| Formula | Theory | Remark | Valence band discontinuity ΔEv (positive if higher in the film) [eV] | Conduction band discontinuity ΔEc (positive if higher in the film) [eV] |
|---|---|---|---|---|
| P42/mnm TiO2(110) on R-3m Al4C3(0001) | r2SCAN+rVV10 with HSE06 band edges | - | -2.51 | -1.28 |
| F-43m AgI(110) on P-4m2 HgCdTe2(100) [zincblende (110)], fit 4 | r2SCAN+rVV10 with dielectric-dependent hybrid r2SCAN band edges | this method missed its lab check | -0.62 | 1.84 |